DFT results

crystal; space group; case; theory; remark; result
ruthenium aluminide; Pm-3m; Re diffusing by the vacancy mechanism, occupying the Al lattice site, associated with a missing Al atom; PBEsol on r2SCAN geometries; "not checked against measurements; activation energies built on it missed their lab check"; "migration barrier in all three dimensions 4.75 eV; highest saddle-point energy for solute jumps, relative to the most stable solute–vacancy pair 4.75 eV"
Ni2Al3; P-3m1; Os diffusing by the vacancy mechanism, occupying the Ni lattice site, associated with a missing Ni atom; optB86b-vdW on r2SCAN geometries; "not checked against measurements; activation energies built on it missed their lab check"; "E_m in the (001) plane 2.85 eV; upper bound on the migration barrier for three-dimensional diffusion 2.92 eV; highest saddle-point energy for solute jumps, relative to the most stable solute–vacancy pair 2.85 eV"
Ni vacancy transport along the (101) twin in MnP-structured NiSi; -; -; GGA-PBEsol; not checked against measurements; "E_m along [010] 0.60 eV; E_m along [-101] 1.04 eV; lowest-direction migration energy relative to bulk -1.42 eV; migration barrier in the easiest direction minus the bulk's, plus the segregation energy -1.41 eV"
interstitial B transport along the Σ5 (310)[001] symmetric tilt grain boundary of CsCl-prototype NiAl; -; -; RPBE; not checked against measurements; "E_m along [001] 0.83 eV; E_m along [1-30] 2.62 eV; lowest-direction migration energy relative to bulk 0.65 eV; migration barrier in the easiest direction minus the bulk's, plus the segregation energy -2.45 eV"
VN; P-6m2; Ni migration by the vacancy mechanism, on V's site, paired with a vacancy of V; HSE06 on r2SCAN geometries; "not checked against measurements; a hybrid on so coarse a k-mesh is unreliable in a metal; activation energies built on it missed their lab check"; E_m in the (001) plane 1.75 eV
cubic Sc2O3; Ia-3; Fe migration by the vacancy mechanism, path: the lowest for long-range travel, on Sc's site, paired with a vacancy of Sc, charge -3; HSE06 hybrid DFT; not checked against measurements; E_m 2.44 eV
diffusion of the pair of substitutional S and a vacancy on Si sites along the coincidence interface of tetragonal MoSi2(110) with Ta-terminated WC-type TaN(0001); -; lattices matched 4:9 by surface cells, in-plane rotation 0.1°, TaN lattice strained to fit by 2.8% and 2.5%; RPBE; "the same calculation in r2SCAN missed its lab check; an idealized interface"; "E_m along [-111] 2.61 eV; migration energy in the plane, orthogonal to [-111] 2.77 eV; lowest-direction migration energy relative to bulk 1.56 eV; migration barrier in the easiest direction minus the bulk's, plus the segregation energy -0.39 eV"
diffusion of the N self-interstitial along the (0001) twin boundary in WC-type TaN; -; -; GGA-PBEsol; not checked against measurements; "E_m along [11-20] 2.02 eV; E_m along [-1100] 2.02 eV; lowest-direction migration energy relative to bulk -0.20 eV; migration barrier in the easiest direction minus the bulk's, plus the segregation energy -0.08 eV"
zirconium nitride; Fm-3m; Sb interstitial migration; optB86b-vdW on r2SCAN geometries; not checked against measurements; "migration barrier in all three dimensions 2.99 eV; formation energy of the highest transition state for Sb migration, referenced to bulk Sb 15.00 eV; energy of the true interstitial relative to the lowest-energy configuration, in which it occupies a host site 2.87 eV; migration barrier for purely interstitial diffusion, without occupying a host lattice site 0.20 eV"
diffusion of the pair of substitutional Ru and a vacancy on Cu sites along the (211) twin boundary in θ-CuAl2; -; -; RPBE; "not checked against measurements; a path might leave an antisite behind; may depend on the cell's width; a lower path may exist"; "E_m along [01-1] 1.66 eV; migration energy in the plane, orthogonal to [01-1] 1.66 eV; lowest-direction migration energy relative to bulk -0.11 eV; migration barrier in the easiest direction minus the bulk's, plus the segregation energy -0.71 eV"
titanium diboride; P6/mmm; vanadium diffusing by the vacancy mechanism, occupying the Ti lattice site, associated with a missing Ti atom; optB86b-vdW on r2SCAN geometries; "not checked against measurements; activation energies built on it missed their lab check"; "E_m in the (001) plane 6.09 eV; upper bound on the migration barrier for three-dimensional diffusion 8.68 eV; highest saddle-point energy for solute jumps, relative to the most stable solute–vacancy pair 6.09 eV"
titanium carbide; Fm-3m; Sb interstitial migration; r2SCAN meta-GGA; not checked against measurements; "migration barrier in all three dimensions 4.78 eV; formation energy of the highest transition state for Sb migration, referenced to bulk Sb 14.37 eV; energy of the true interstitial relative to the lowest-energy configuration, in which it occupies a host site 3.60 eV; migration barrier for purely interstitial diffusion, without occupying a host lattice site 1.17 eV"
diffusion of the interstitial B along the (101) twin boundary in C54 TiSi2; -; axes ordered a < b < c; GGA-PBEsol; not checked against measurements; "E_m along [010] 1.96 eV; E_m along [-101] 1.77 eV; lowest-direction migration energy relative to bulk 0.02 eV; migration barrier in the easiest direction minus the bulk's, plus the segregation energy 0.22 eV"
NbB2; P6/mmm; Pt migration by the interstitial mechanism; PBEsol on r2SCAN geometries; not checked against measurements; "E_m in the (001) plane 4.49 eV; upper bound on the migration barrier for three-dimensional diffusion 4.53 eV; formation energy of the highest transition state for Pt migration, referenced to bulk Pt 11.34 eV; energy of the true interstitial relative to the lowest-energy configuration, in which it occupies a host site 4.41 eV; migration barrier for purely interstitial diffusion, without occupying a host lattice site 0.08 eV"
ditungsten carbide; P-31m; Cd diffusing by the vacancy mechanism, occupying the W lattice site, associated with a missing W atom; PBEsol on r2SCAN geometries; "not checked against measurements; activation energies built on it missed their lab check"; "E_m in the (001) plane 3.52 eV; upper bound on the migration barrier for three-dimensional diffusion 3.66 eV; highest saddle-point energy for solute jumps, relative to the most stable solute–vacancy pair 3.52 eV"
Ti2AlC; P6_3/mmc; Sn interstitial migration; RPBE on r2SCAN geometries; not checked against measurements; "E_m in the (001) plane 1.10 eV; upper bound on the migration barrier for three-dimensional diffusion 9.17 eV; formation energy of the highest transition state for Sn migration, referenced to bulk Sn 1.52 eV"